According to GAM, Ag4TiTe4 [#121] (-3% equibiaxial strain in (110)) has an energy relative to the unstrained cell of 9.318 meV/atom and a mean in-plane stress, positive in tension of -1.430 GPa.